With r2SCAN+D4, we obtain for C2N2S2 in P21212, no. 18 a net magnetic moment μ of 0.00 μ_B/atom. With r2SCAN+rVV10, we obtain for Ba5Sb4 in Cmce, no. 64 a theoretical band gap of 0.45 eV. With r2SCAN+rVV10 with independent particles and HSE06's gap, we obtain for Bi2OCl2F2 in P-1, no. 2 (gap: HSE06, wavelength: 589, thickness: 500) a high-frequency dielectric constant ε_∞ in the independent-particle approximation of 4.31. Calculations on BiCdO2I in Cmcm, no. 63 with r2SCAN+D4 yield a net magnetic moment μ of 0.00 μ_B/atom. Calculations on Ba3Cu6O8Br2 in P4/mmm, no. 123 with r2SCAN+rVV10 yield a formation energy per atom of -1.50 eV atom⁻¹. With r2SCAN, we obtain for K2Co(CO3)2 in R-3m, no. 166 a maximum on-site magnetic moment of 2.59 μ_B, a J_s of 0.00 T and a magnetic energy difference ΔE = E_other − E_FM (lowest-energy other order) of -12 meV per magnetic atom. Calculations on ThNi5 in P6/mmm, no. 191 with r2SCAN yield a D_calc of 10.60 g cm⁻³, an energy above the convex hull of competing phases of -56 meV/atom, a cohesive energy of 5.23 eV atom⁻¹ and a density of states at the Fermi level of 0.78 per eV per atom. With r2SCAN, we obtain for LuCu2ScS4 in Pm a net magnetic moment μ of 0.00 μ_B/atom. With PBEsol, we obtain for Li4Ag2In in C2/m, no. 12 an average volume per atom of 16.7 Å3/atom. With r2SCAN, we obtain for Mn7WO12 in Im-3, no. 204 a D_calc of 6.24 g cm⁻³, an energy above the convex hull of competing phases of 403 meV/atom, a cohesive energy of 4.98 eV atom⁻¹ and a density of states at the Fermi level of 0.16 per eV per atom. Calculations on TaRhSn in P-62c, no. 190 with r2SCAN yield a net magnetic moment μ of 0.00 μ_B/atom. With PBE, we obtain for TiFeSi in P-62m, no. 189 a net magnetic moment μ of 0.12 μ_B/atom. Calculations on BaFeO2 in Fmm2, no. 42 with r2SCAN+U yield a D_calc of 5.58 g cm⁻³ and an energy above the convex hull of competing phases of 52 meV/atom. With r2SCAN, we obtain for LuZnSi in I41md an average volume per atom of 18.5 Å3/atom. Measurements on FeF2 (rutile, P42/mnm) find a density of 4.28 g/cm³. Calculations on FeF2 in Fddd with r2SCAN+U yield a D_calc of 3.82 g cm⁻³ and an energy above the convex hull of competing phases of 74 meV/atom. With r2SCAN+rVV10, we obtain for Li6PdI8 in Fm-3m, no. 225 a net magnetic moment μ of 0.00 μ_B/atom.